Simulation summary

| Compound | Symmetry | System | Functional | Remark | Result |
|---|---|---|---|---|---|
| monoclinic hafnium(IV) oxide | - | complex of Lu incorporated on the Hf sublattice and Ti incorporated on the Hf sublattice, charge +1, spin 1, about C1 symmetry, nucleus: Lu with 7 O at 2.14 to 2.30 Å, part of the defect, 3.88 Å from the atom with the most spin | PBEsol on HSE06 geometries | - | net unpaired spin inside the atomic Voronoi polyhedron 0.013 electrons |
| anatase TiO2 | I41/amd | vacancy of Ti, net spin 2 μB at charge 0 and 1 μB at charge -1, in a metastable form at charge -1 | DD-r2SCAN | one charge is never the lowest (negative U) | charge-state transition level (-/0) referenced to the VBM 2.31 eV; charge-state transition level (-/0) under the CBM 1.66 eV |
| gaseous SiClBr2I | - | name: dibromochloroiodosilane | binary-encounter-Bethe (BEB) theory on G0W0 levels//ωB97X-D3(BJ) | not checked against measurements | 12 eV total electron ionisation (EI) cross-section 0.898 Å²; 15 eV total electron ionisation (EI) cross-section 4.08 Å²; 20 eV total electron ionisation (EI) cross-section 9.24 Å²; 30 eV total electron ionisation (EI) cross-section 15.5 Å²; 50 eV total electron ionisation (EI) cross-section 19.5 Å²; 70 eV total electron ionisation (EI) cross-section 19.6 Å² |
| BN | F-43m | B on N's site, charge +3, spin 1/2, about C1 symmetry, nucleus: B with 3 N at 1.48 to 1.60 Å and 1 B at 1.67 Å, 1.67 Å from the atom with the most spin | HSE06 | this charge is never the stable one; the sign means little, as η is near 1 | boron-11 quadrupole coupling constant (QCC) 1.74 MHz; asymmetry parameter η 0.93 |
| amorphous In-Zn oxide (In:Zn = 1:1) | - | O atom (bonded to 3 In and 1 Zn at 1.89 to 2.23 Å), defect-free, quenched sample 5 | r2SCAN | such values missed their lab check; a learned potential made the glass | ¹⁷O NMR quadrupolar coupling parameter C_Q -2.27 MHz; electric field gradient asymmetry parameter 0.46 |
| a-InGaO (In:Ga = 1:5) | - | O atom (bonded to 1 In and 3 Ga; to 1 In and 2 Ga without the defect; 3.21 Å from the defect) at an O vacancy (charge +2; the missing O was bonded to 3 Ga; nearest metals Ga at 1.6 Å, Ga at 2.4 Å, Ga at 3.1 Å, In at 3.3 Å and Ga at 3.6 Å) | HSE06 on r2SCAN geometries | such values missed their lab check; a learned potential made the glass; includes a lasting rearrangement of the glass | ¹⁷O NMR quadrupolar coupling parameter C_Q 2.72 MHz |
| silicon dangling bond back-bonded to three oxygen atoms near the interface of SiO<sub>2</sub> with Si(110) | - | 4.3 Å into the amorphous SiO2 from interface 2, total charge 0, reaction: Si• + H2O → Si-OH + H | HSE06 | one path at one site in one model; an end point may not be fully relaxed; more than one step, with one saddle converged; r2SCAN's zero-point terms may not suit the hybrids; not checked against measurements | energy of the transition state with respect to the neutral dangling bond plus free H<sub>2</sub>O 0.35 eV |
| one Nb atom on suspended single-layer 1T-PtS<sub>2</sub> with a closest-spaced pair of V_S, one per face | - | - | RPBE on r2SCAN+rVV10 geometries | not checked against measurements; may not be converged; the empty opening is metastable; at its deepest site the atom has taken the place of one Pt, which it pushed off; a lower state that displaces an atom of the sheet isn't counted | barrier to cross the sheet from its most stable binding site 1.89 eV |